DFT results

RuIr2Cu (P4/mmm) / PET-OMat-S (machine-learned potential) / bulk modulus B: 256 GPa
CaPd₂Sb (#166) / HSE06 / min. optical phonon freq. at Γ (imag. as negative): 48.19 cm-1
Ca2P (I41/amd) / MACE-MPA-0 (machine-learned potential) / ΔHf: -0.87 eV per atom
La₃CuN (#123) / WC / V/N: 22.7 Å³/atom
La2SeSCl2 (Pmn21) / evGW0@PBEsol / calculated band gap: 3.06 eV
Cd₃HgSb₄As₂P₂ (#8) / LDA (VWN) / density of states N(E) averaged over approximately EF ± 0.4 eV: 0.388 states/eV per atom
Bi₂VO₅ (#36) / PBEsol / min. optical phonon freq. at Γ (imag. as negative): 61.73 cm-1
Ti₂Ir₂BiSb (#115), lattice parameters set to Hf₂Ir₂BiSb values / HSE06 / calculated minimum direct band gap: 1.465 eV